Calculated properties

[r2SCAN] non-crystalline In-Zn oxide of metal composition In:Zn = 5:1, O atom (bonded to 4 In; 3.50 Å from the defect) at an O vacancy holding two H (charge +2; as one H on metal and a hydroxyl; the missing O was bonded to 2 In and 1 Zn; nearest metals Zn at 1.8 Å, In at 2.2 Å, In at 2.5 Å, In at 3.4 Å and In at 3.4 Å) (remark: not checked against measurements; a learned potential made the glass; without the cell's charged background, about 0.2 eV higher per unit of positive charge; with the core hole its sign may differ): initial-state oxygen 1s core-electron binding energy minus its mean value in the film without defects = 0.37 eV, initial-state ΔBE(O 1s) vs. the same atom without the defect = 0.07 eV
[r2SCAN] non-crystalline Ga-Zn oxide of metal composition Ga:Zn = 5:1, O atom (bonded to 3 Ga; 3.67 Å from the defect) at interstitial H (charge -1; as H on metal; nearest metals Zn at 1.6 Å, Ga at 1.8 Å, Ga at 2.7 Å, Ga at 2.8 Å and Ga at 2.8 Å) (remark: not checked against measurements; a learned potential made the glass; usually not the lowest form at this charge; without the cell's charged background, about 0.2 eV higher per unit of positive charge; with the core hole its sign may differ): initial-state oxygen 1s core-electron binding energy minus its mean value in the film without defects = 0.95 eV, initial-state ΔBE(O 1s) vs. the same atom without the defect = -0.14 eV
[r2SCAN] non-crystalline Ga-Zn oxide of metal composition Ga:Zn = 1:5, O atom (bonded to 3 Zn; to 4 Zn without the defect; 2.69 Å from the defect) at an O vacancy (charge +2; the missing O was bonded to 4 Zn; nearest metals Zn at 1.9 Å, Zn at 2.0 Å, Zn at 2.3 Å, Zn at 2.4 Å and Ga at 2.9 Å) (remark: not checked against measurements; a learned potential made the glass; without the cell's charged background, about 0.2 eV higher per unit of positive charge; with the core hole its sign may differ): initial-state oxygen 1s core-electron binding energy minus its mean value in the film without defects = 0.69 eV, initial-state ΔBE(O 1s) vs. the same atom without the defect = 0.53 eV
[r2SCAN] amorphous mixed oxide of indium, gallium and zinc in the atomic proportions 2:3:1, O atom (bonded to 1 In, 2 Ga and 1 Zn; 3.90 Å from the defect) at interstitial H (charge -1; as H on metal; nearest metals Zn at 1.7 Å, Zn at 2.0 Å, In at 2.4 Å, In at 2.8 Å and Ga at 3.6 Å) (remark: not checked against measurements; a learned potential made the glass; usually not the lowest form at this charge; includes a lasting rearrangement of the glass; without the cell's charged background, about 0.2 eV higher per unit of positive charge; with the core hole its sign may differ): initial-state oxygen 1s core-electron binding energy minus its mean value in the film without defects = 0.02 eV, initial-state ΔBE(O 1s) vs. the same atom without the defect = 0.01 eV
[r2SCAN] amorphous mixed oxide of indium, gallium and zinc in the atomic proportions 3:2:1, O atom (bonded to 3 In and 1 Ga; 3.98 Å from the defect) at interstitial H (charge -1; as a hydroxyl; nearest metals Zn at 2.2 Å, Zn at 2.4 Å, Zn at 2.5 Å, In at 3.0 Å and In at 3.1 Å) (remark: not checked against measurements; a learned potential made the glass; the structure isn't a minimum in HSE06; it may ionize in a larger cell; metals trap two of the electrons, and in HSE06 such forms are almost never as stable as charge +1; without the cell's charged background, about 0.2 eV higher per unit of positive charge; with the core hole its sign may differ): initial-state oxygen 1s core-electron binding energy minus its mean value in the film without defects = 0.19 eV, initial-state ΔBE(O 1s) vs. the same atom without the defect = -0.12 eV
[r2SCAN] amorphous mixed oxide of indium, gallium and zinc in the atomic proportions 2:1:2, O atom (bonded to 2 In, 1 Ga and 1 Zn; 3.91 Å from the defect) at an O vacancy holding two H (charge 0; as two H on metals; the missing O was bonded to 2 In and 1 Zn; nearest metals Zn at 2.0 Å, In at 2.1 Å, Zn at 2.9 Å, In at 3.1 Å and Zn at 3.4 Å) (remark: not checked against measurements; a learned potential made the glass; includes a lasting rearrangement of the glass; with the core hole its sign may differ): initial-state oxygen 1s core-electron binding energy minus its mean value in the film without defects = 0.57 eV, initial-state ΔBE(O 1s) vs. the same atom without the defect = 0.09 eV
[r2SCAN] non-crystalline Ga-Zn oxide of metal composition Ga:Zn = 1:1, O atom (bonded to 1 Ga and 3 Zn; 3.46 Å from the defect) at interstitial H (charge -1; as H on metal; nearest metals Zn at 1.7 Å, Ga at 1.8 Å, Zn at 2.6 Å, Ga at 2.7 Å and Zn at 2.7 Å) (remark: not checked against measurements; a learned potential made the glass; usually not the lowest form at this charge; without the cell's charged background, about 0.2 eV higher per unit of positive charge; with the core hole its sign may differ): initial-state oxygen 1s core-electron binding energy minus its mean value in the film without defects = 0.27 eV, initial-state ΔBE(O 1s) vs. the same atom without the defect = 0.11 eV
[r2SCAN] non-crystalline In-Ga oxide of metal composition In:Ga = 1:5, O atom (bonded to 1 In and 2 Ga; 2.96 Å from the defect) at interstitial H (charge -1; as H on metal; nearest metals Ga at 1.5 Å, Ga at 2.3 Å, Ga at 2.9 Å, Ga at 3.3 Å and In at 3.4 Å) (remark: not checked against measurements; a learned potential made the glass; usually not the lowest form at this charge; without the cell's charged background, about 0.2 eV higher per unit of positive charge; with the core hole its sign may differ): initial-state oxygen 1s core-electron binding energy minus its mean value in the film without defects = -0.33 eV, initial-state ΔBE(O 1s) vs. the same atom without the defect = 0.00 eV
[r2SCAN] non-crystalline Ga-Zn oxide of metal composition Ga:Zn = 1:2, O atom (bonded to 2 Ga and 2 Zn; 3.07 Å from the defect) at interstitial H (charge +1; as a hydroxyl; nearest metals Zn at 2.4 Å, Ga at 2.4 Å, Zn at 2.5 Å, Zn at 2.7 Å and Ga at 2.9 Å) (remark: not checked against measurements; a learned potential made the glass; without the cell's charged background, about 0.2 eV higher per unit of positive charge; with the core hole its sign may differ): initial-state oxygen 1s core-electron binding energy minus its mean value in the film without defects = 0.61 eV, initial-state ΔBE(O 1s) vs. the same atom without the defect = 0.08 eV
[r2SCAN] non-crystalline Ga-Zn oxide of metal composition Ga:Zn = 2:1, O atom (bonded to 3 Ga; 3.08 Å from the defect) at an O vacancy (charge +2; the missing O was bonded to 3 Ga; nearest metals Ga at 2.0 Å, Ga at 2.5 Å, Ga at 3.1 Å, Ga at 3.5 Å and Ga at 3.5 Å) (remark: not checked against measurements; a learned potential made the glass; without the cell's charged background, about 0.2 eV higher per unit of positive charge; with the core hole its sign may differ): initial-state oxygen 1s core-electron binding energy minus its mean value in the film without defects = 0.44 eV, initial-state ΔBE(O 1s) vs. the same atom without the defect = -0.10 eV
[r2SCAN] amorphous mixed oxide of indium, gallium and zinc in the atomic proportions 4:2:3, O atom (bonded to 2 In and 1 Ga; 2.74 Å from the defect) at an O vacancy with one H 3.4 Å away (charge -1; as H on metal; the missing O was bonded to 1 In, 1 Ga and 2 Zn; the metals nearest to the vacant site are In at 1.4 Å, In at 2.1 Å, In at 2.1 Å, Zn at 3.0 Å and Ga at 3.4 Å) (remark: not checked against measurements; a learned potential made the glass; metals trap two of the electrons, and in HSE06 such forms are almost never as stable as charge +1; without the cell's charged background, about 0.2 eV higher per unit of positive charge; with the core hole its sign may differ): initial-state oxygen 1s core-electron binding energy minus its mean value in the film without defects = -0.18 eV, initial-state ΔBE(O 1s) vs. the same atom without the defect = -0.17 eV
[r2SCAN] amorphous mixed oxide of indium, gallium and zinc in the atomic proportions 5:1:3, O atom (bonded to 1 In, 1 Ga and 2 Zn; 3.36 Å from the defect) at an O vacancy holding one H (charge +1; as H on metal; the missing O was bonded to 2 In and 2 Zn; nearest metals Zn at 1.9 Å, Zn at 2.0 Å, In at 2.2 Å, In at 2.4 Å and Ga at 3.3 Å) (remark: not checked against measurements; a learned potential made the glass; without the cell's charged background, about 0.2 eV higher per unit of positive charge; with the core hole its sign may differ): initial-state oxygen 1s core-electron binding energy minus its mean value in the film without defects = 0.66 eV, initial-state ΔBE(O 1s) vs. the same atom without the defect = -0.17 eV
[r2SCAN] amorphous mixed oxide of indium, gallium and zinc in the atomic proportions 1:1:4, O atom (bonded to 1 In and 3 Zn; 3.26 Å from the defect) at an O vacancy holding one H (charge +1; as H on metal; the missing O was bonded to 1 Ga and 2 Zn; nearest metals Ga at 1.8 Å, Zn at 2.1 Å, Zn at 2.8 Å, Zn at 3.2 Å and Zn at 3.3 Å) (remark: not checked against measurements; a learned potential made the glass; without the cell's charged background, about 0.2 eV higher per unit of positive charge; with the core hole its sign may differ): initial-state oxygen 1s core-electron binding energy minus its mean value in the film without defects = -0.52 eV, initial-state ΔBE(O 1s) vs. the same atom without the defect = 0.08 eV
[r2SCAN] amorphous In-Ga-Zn oxide (In:Ga:Zn = 1:1:2), O atom (bonded to 1 Ga and 2 Zn; 3.18 Å from the defect) at an O vacancy (charge 0; the missing O was bonded to 2 Ga and 1 Zn; nearest metals Zn at 1.5 Å, Ga at 1.8 Å, Ga at 2.1 Å, Zn at 3.1 Å and Zn at 3.3 Å) (remark: not checked against measurements; a learned potential made the glass; includes a lasting rearrangement of the glass; with the core hole its sign may differ): initial-state oxygen 1s core-electron binding energy minus its mean value in the film without defects = -0.39 eV, initial-state ΔBE(O 1s) vs. the same atom without the defect = -0.11 eV
[r2SCAN] non-crystalline In-Zn oxide of metal composition In:Zn = 1:3, O atom (neighbours Zn at 1.92 Å (which has 4 O), Zn at 1.93 Å (4 O), In at 2.06 Å (5 O), Zn at 2.32 Å (4 O); 3.52 Å from the defect) at an O vacancy (charge +2; the missing O was bonded to 2 In and 1 Zn; nearest metals In at 2.4 Å, In at 2.4 Å, Zn at 2.7 Å, Zn at 3.0 Å and Zn at 3.4 Å) (remark: not checked against measurements; a learned potential made the glass; without the cell's charged background, about 0.2 eV higher per unit of positive charge; with the core hole its sign may differ): initial-state oxygen 1s core-electron binding energy minus its mean value in the film without defects = -0.06 eV, initial-state ΔBE(O 1s) vs. the same atom without the defect = -0.33 eV
[r2SCAN] amorphous In-Ga-Zn oxide (In:Ga:Zn = 1:4:1), O atom (bonded to 2 In and 1 Ga; 2.89 Å from the defect) at an O vacancy (charge 0; the missing O was bonded to 3 Ga; nearest metals Ga at 1.4 Å, Ga at 1.7 Å, Ga at 2.4 Å, Ga at 3.5 Å and In at 3.6 Å) (remark: not checked against measurements; a learned potential made the glass; with the core hole its sign may differ): initial-state oxygen 1s core-electron binding energy minus its mean value in the film without defects = -0.15 eV, initial-state ΔBE(O 1s) vs. the same atom without the defect = -0.07 eV
[r2SCAN] amorphous In-Zn oxide (In:Zn = 1:1), O atom (bonded to 3 In and 1 Zn; 2.00 Å from the defect) at an O vacancy (charge +2; the missing O was bonded to 1 In and 3 Zn; nearest metals In at 1.9 Å, Zn at 2.2 Å, Zn at 2.6 Å, Zn at 3.0 Å and Zn at 3.3 Å) (remark: not checked against measurements; a learned potential made the glass; includes a lasting rearrangement of the glass; without the cell's charged background, about 0.2 eV higher per unit of positive charge; with the core hole its sign may differ): initial-state oxygen 1s core-electron binding energy minus its mean value in the film without defects = 0.75 eV, initial-state ΔBE(O 1s) vs. the same atom without the defect = 0.30 eV
[r2SCAN] non-crystalline In-Ga oxide of metal composition In:Ga = 2:1, interstitial H (charge -1) (remark: not checked against measurements; a learned potential made the glass; without the cell's charged background, about 0.2 eV higher per unit of positive charge; with the core hole its sign may differ; some sites aren't minima in HSE06; some sites include a lasting rearrangement of the glass; most sites probably have a lower form): initial-state O 1s binding energy shift (averaged over O atoms within 4 Å of the defect, relative to the same atoms in the defect-free structure, mean of 32 sites) = -0.09 eV, initial-state O 1s core-level shift (CLS) in binding energy, averaged over O within a 4 Å radius of the defect versus the same atoms in the pristine host, lowest among 32 defect sites = -0.26 eV, ΔBE(O 1s) (initial state, with defect minus without for the same atoms, mean over O at r ≤ 4 Å from the defect, max over 32 sites) = 0.12 eV
[r2SCAN] non-crystalline In-Zn oxide of metal composition In:Zn = 1:2, O atom (neighbours In at 2.06 Å (which has 3 O), In at 2.19 Å (6 O), In at 2.20 Å (6 O); 1.71 Å from the defect) at an O vacancy with two H 4.1 and 4.2 Å away (charge 0; as two H on metals; the missing O was bonded to 4 In; the metals nearest to the vacant site are In at 2.3 Å, In at 2.6 Å, In at 2.6 Å, In at 2.8 Å and Zn at 3.0 Å) (remark: not checked against measurements; a learned potential made the glass; with the core hole its sign may differ): initial-state oxygen 1s core-electron binding energy minus its mean value in the film without defects = -0.31 eV, initial-state ΔBE(O 1s) vs. the same atom without the defect = -0.65 eV
[r2SCAN] amorphous mixed oxide of indium, gallium and zinc in the atomic proportions 2:1:3, O atom (bonded to 1 In and 3 Zn; 2.86 Å from the defect) at an O vacancy (charge +2; the missing O was bonded to 1 In, 1 Ga and 2 Zn; nearest metals Zn at 2.1 Å, Zn at 2.3 Å, In at 2.4 Å, Ga at 2.4 Å and Zn at 3.3 Å) (remark: not checked against measurements; a learned potential made the glass; without the cell's charged background, about 0.2 eV higher per unit of positive charge; with the core hole its sign may differ): initial-state oxygen 1s core-electron binding energy minus its mean value in the film without defects = 0.17 eV, initial-state ΔBE(O 1s) vs. the same atom without the defect = 0.33 eV
[r2SCAN] amorphous form of Ga₂O₃, O atom (bonded to 3 Ga; 2.74 Å from the defect) at interstitial H (charge -1; as H on metal; nearest metals Ga at 1.7 Å, Ga at 1.9 Å, Ga at 2.8 Å, Ga at 3.2 Å and Ga at 3.3 Å) (remark: not checked against measurements; a learned potential made the glass; usually not the lowest form at this charge; without the cell's charged background, about 0.2 eV higher per unit of positive charge; with the core hole its sign may differ): initial-state oxygen 1s core-electron binding energy minus its mean value in the film without defects = 0.10 eV, initial-state ΔBE(O 1s) vs. the same atom without the defect = -0.33 eV
[r2SCAN] amorphous mixed oxide of indium, gallium and zinc in the atomic proportions 4:1:1, O atom (of a hydroxyl; neighbours Ga at 1.92 Å (which has 5 O), In at 2.08 Å (5 O); H at 0.980 Å; 0.98 Å from the defect) at interstitial H (charge +1; as a hydroxyl; nearest metals Zn at 2.3 Å, Ga at 2.5 Å, In at 2.6 Å, In at 3.4 Å and In at 3.4 Å) (remark: not checked against measurements; a learned potential made the glass; includes a lasting rearrangement of the glass; without the cell's charged background, about 0.2 eV higher per unit of positive charge; with the core hole its sign may differ): initial-state oxygen 1s core-electron binding energy minus its mean value in the film without defects = 0.79 eV, initial-state ΔBE(O 1s) vs. the same atom without the defect = 0.96 eV
[r2SCAN] non-crystalline In-Ga oxide of metal composition In:Ga = 1:1, O atom (bonded to 2 In and 1 Ga; 2.41 Å from the defect) at interstitial H (charge -1; as H on metal; nearest metals Ga at 1.6 Å, In at 2.0 Å, Ga at 2.7 Å, In at 2.7 Å and Ga at 3.3 Å) (remark: not checked against measurements; a learned potential made the glass; usually not the lowest form at this charge; without the cell's charged background, about 0.2 eV higher per unit of positive charge; with the core hole its sign may differ): initial-state oxygen 1s core-electron binding energy minus its mean value in the film without defects = -0.38 eV, initial-state ΔBE(O 1s) vs. the same atom without the defect = -0.21 eV
[r2SCAN] amorphous mixed oxide of indium, gallium and zinc in the atomic proportions 1:2:1, O atom (neighbours Ga at 1.88 Å (which has 4 O), Ga at 1.94 Å (5 O), Ga at 1.96 Å (4 O); 3.22 Å from the defect) at an O vacancy holding one H (charge +1; as H on metal; the missing O was bonded to 1 In and 2 Ga; nearest metals Ga at 1.8 Å, Ga at 2.2 Å, In at 3.3 Å, In at 3.4 Å and Ga at 3.5 Å) (remark: not checked against measurements; a learned potential made the glass; without the cell's charged background, about 0.2 eV higher per unit of positive charge; with the core hole its sign may differ): initial-state oxygen 1s core-electron binding energy minus its mean value in the film without defects = 0.71 eV, initial-state ΔBE(O 1s) vs. the same atom without the defect = 0.76 eV
[r2SCAN] non-crystalline In-Zn oxide of metal composition In:Zn = 2:1, O atom (bonded to 3 In; to 4 In without the defect; 2.46 Å from the defect) at an O vacancy holding one H (charge -1; as H on metal; the missing O was bonded to 4 In; nearest metals In at 2.0 Å, In at 2.2 Å, In at 2.3 Å, In at 2.6 Å and Zn at 3.5 Å) (remark: not checked against measurements; a learned potential made the glass; it may ionize in a larger cell; metals trap two of the electrons, and in HSE06 such forms are almost never as stable as charge +1; without the cell's charged background, about 0.2 eV higher per unit of positive charge; with the core hole its sign may differ): initial-state oxygen 1s core-electron binding energy minus its mean value in the film without defects = -0.32 eV, initial-state ΔBE(O 1s) vs. the same atom without the defect = 0.17 eV
[r2SCAN] InGaZnO₄ (amorphous, quench rate = 3 K/ps), O atom (bonded to 1 In, 1 Ga and 2 Zn; 2.55 Å from the defect) at an O vacancy (charge +2; the missing O was bonded to 2 Ga and 2 Zn; nearest metals Ga at 2.1 Å, Zn at 2.2 Å, Zn at 2.3 Å, Ga at 2.4 Å and In at 3.4 Å) (remark: not checked against measurements; a learned potential made the glass; without the cell's charged background, about 0.2 eV higher per unit of positive charge; with the core hole its sign may differ): initial-state oxygen 1s core-electron binding energy minus its mean value in the film without defects = 0.86 eV, initial-state ΔBE(O 1s) vs. the same atom without the defect = 0.80 eV
[r2SCAN] non-crystalline In-Ga oxide of metal composition In:Ga = 3:1, O atom (bonded to 2 In and 1 Ga; 2.39 Å from the defect) at interstitial H (charge -1; as H on metal; nearest metals In at 1.8 Å, Ga at 2.1 Å, In at 2.7 Å, In at 2.9 Å and In at 3.3 Å) (remark: not checked against measurements; a learned potential made the glass; usually not the lowest form at this charge; without the cell's charged background, about 0.2 eV higher per unit of positive charge; with the core hole its sign may differ): initial-state oxygen 1s core-electron binding energy minus its mean value in the film without defects = -0.29 eV, initial-state ΔBE(O 1s) vs. the same atom without the defect = -0.34 eV
[r2SCAN] amorphous mixed oxide of indium, gallium and zinc in the atomic proportions 1:3:2, O atom (bonded to 3 Ga and 1 Zn; 3.07 Å from the defect) at an O vacancy holding one H (charge +1; as H on metal; the missing O was bonded to 1 Ga and 3 Zn; nearest metals Zn at 1.9 Å, Zn at 1.9 Å, Ga at 2.4 Å, Zn at 3.0 Å and Ga at 3.4 Å) (remark: not checked against measurements; a learned potential made the glass; without the cell's charged background, about 0.2 eV higher per unit of positive charge; with the core hole its sign may differ): initial-state oxygen 1s core-electron binding energy minus its mean value in the film without defects = 0.25 eV, initial-state ΔBE(O 1s) vs. the same atom without the defect = -0.02 eV
[r2SCAN] non-crystalline In-Zn oxide of metal composition In:Zn = 1:5, O atom (bonded to 4 Zn; 2.92 Å from the defect) at an O vacancy holding one H (charge -1; as H on metal; the missing O was bonded to 4 Zn; nearest metals Zn at 1.7 Å, Zn at 1.8 Å, Zn at 1.9 Å, Zn at 2.1 Å and Zn at 3.2 Å) (remark: not checked against measurements; a learned potential made the glass; it may ionize in a larger cell; metals trap two of the electrons, and in HSE06 such forms are almost never as stable as charge +1; without the cell's charged background, about 0.2 eV higher per unit of positive charge; with the core hole its sign may differ): initial-state oxygen 1s core-electron binding energy minus its mean value in the film without defects = 0.12 eV, initial-state ΔBE(O 1s) vs. the same atom without the defect = -0.04 eV
[r2SCAN] non-crystalline In-Ga oxide of metal composition In:Ga = 1:2, O atom (bonded to 1 In and 2 Ga; 1.86 Å from the defect) at an O vacancy holding two H (charge +2; as one H on metal and a hydroxyl; the missing O was bonded to 2 Ga; nearest metals Ga at 1.8 Å, Ga at 2.0 Å, Ga at 2.7 Å, In at 3.3 Å and In at 3.5 Å) (remark: not checked against measurements; a learned potential made the glass; without the cell's charged background, about 0.2 eV higher per unit of positive charge; with the core hole its sign may differ): initial-state oxygen 1s core-electron binding energy minus its mean value in the film without defects = 0.61 eV, initial-state ΔBE(O 1s) vs. the same atom without the defect = 0.60 eV